HNaSeZn (space group No. 166) was studied in PBEsol, where its bulk modulus equals 35 GPa.